DFT results

Within HSE06 ΔSCF on r2SCAN+rVV10 geometries, a surface Zn atom (bonded to 3 O, and to O of the adsorbate; 1.6 Å below the adsorbate-free surface's top heavy atom) beside intact adsorbed CoCp(CO)2 on bare non-crystalline InGaZnO4 (adsorption density 0.86 nm⁻²) (remark: its lab check passed, but had no case like this; one small patch, and a learned potential made the glass; a bond of the surface opens) is found to have a zinc 2p3/2 core-electron binding energy shift (ΔCEBE) from the same level in the substrate of 0.22 eV.

Within PBEsol ΔSCF on r2SCAN+rVV10 geometries, a surface Zn atom (bonded to 3 O, and to Cl of the adsorbate; 1.4 Å below the adsorbate-free surface's top heavy atom) beside the adsorbed product of the step O-H* + AlCl3 → O-AlCl2* + HCl on hydroxylated wurtzite ZnO(0001) with a bridging OH density of 5.6 × 10¹⁴ cm⁻² (adsorption density 0.92 nm⁻²) (remark: its lab check passed, but had no case like this; the slab has an unscreened polarization field; the slab's own field lowers the top's lines by roughly 0.2 eV against the substrate's; the product may have lower forms) is found to have a zinc 2p3/2 core-electron binding energy shift (ΔCEBE) from the same level in the substrate of 0.36 eV.